{"formula": "Cs3LaDy2Se6", "sg": "C2/m, No. 12", "xc": "r²SCAN+rVV10", "heat of formation [eV atom⁻¹]": -2.06}
{"formula": "LiTlZnS2", "sg": "I-4m2, No. 119", "xc": "DFT-r2SCAN", "heat of formation [eV atom⁻¹]": -0.94}
{"formula": "TaCoAl2", "sg": "P4/mmm, No. 123", "xc": "DFT-r2SCAN", "heat of formation [eV atom⁻¹]": -0.42}
{"formula": "HfTiP", "sg": "Pnma, No. 62", "xc": "DFT-r2SCAN", "heat of formation [eV atom⁻¹]": -1.21}
{"formula": "CaPtGa5", "sg": "P4/mmm", "xc": "DFT-r2SCAN", "heat of formation [eV atom⁻¹]": -0.49}
{"formula": "ordered CeSe0.5S0.5", "sg": "R-3m, No. 166", "xc": "DFT-r2SCAN", "heat of formation [eV atom⁻¹]": -2.25}
{"formula": "MnNi4In", "sg": "F-43m, No. 216", "xc": "DFT-r2SCAN", "heat of formation [eV atom⁻¹]": -0.13}
{"formula": "Zr2W3Si4", "sg": "P2_1/c, No. 14", "xc": "DFT-r2SCAN", "heat of formation [eV atom⁻¹]": -0.56}
{"formula": "Fr2KLaF6", "sg": "Fm-3m, No. 225", "xc": "DFT-r2SCAN", "heat of formation [eV atom⁻¹]": -3.50}
{"formula": "MnPd3Te8", "sg": "C2/m", "xc": "r²SCAN+rVV10", "heat of formation [eV atom⁻¹]": -0.35}
{"formula": "Ti3Zn3C", "sg": "Fd-3m", "xc": "DFT-r2SCAN", "heat of formation [eV atom⁻¹]": -0.52}
{"formula": "ReOs3", "sg": "P6_3/mmc, No. 194", "xc": "DFT-r2SCAN", "heat of formation [eV atom⁻¹]": -0.09}
{"formula": "NiCu3Ga2", "sg": "C2/m, No. 12", "xc": "DFT-r2SCAN", "heat of formation [eV atom⁻¹]": -0.12}
{"formula": "TlCu6O8Cl", "sg": "Fm-3m", "xc": "DFT-r2SCAN", "heat of formation [eV atom⁻¹]": -0.79}
{"formula": "Ti5VC5", "sg": "C2/m, No. 12", "xc": "DFT-r2SCAN", "heat of formation [eV atom⁻¹]": -0.85}
{"formula": "Zn2Ga5Al4", "sg": "P-1", "xc": "DFT-r2SCAN", "heat of formation [eV atom⁻¹]": 0.10}
{"formula": "Fe4Ir2AlSi", "sg": "P-4m2, No. 115", "xc": "DFT-r2SCAN", "heat of formation [eV atom⁻¹]": -0.41}
{"formula": "YV2Fe10", "sg": "Immm, No. 71", "xc": "DFT-r2SCAN", "heat of formation [eV atom⁻¹]": -0.02}
{"formula": "Na2PdAuIn4", "sg": "Amm2, No. 38", "xc": "DFT-r2SCAN", "heat of formation [eV atom⁻¹]": -0.41}
{"formula": "K6OCl4", "sg": "R-3c", "xc": "r²SCAN+rVV10", "heat of formation [eV atom⁻¹]": -1.99}
{"formula": "Mg2CoRhSb2", "sg": "Ibam, No. 72", "xc": "DFT-r2SCAN", "heat of formation [eV atom⁻¹]": -0.41}
{"formula": "CH7N3O4S", "sg": "P21/c", "xc": "r²SCAN+rVV10", "heat of formation [eV atom⁻¹]": -0.79}
{"formula": "Gd2SiO4Te", "sg": "Pbcm, No. 57", "xc": "DFT-r2SCAN", "heat of formation [eV atom⁻¹]": -3.13}
{"formula": "Ca2ScS3", "sg": "P-3m1, No. 164", "xc": "DFT-r2SCAN", "heat of formation [eV atom⁻¹]": -2.31}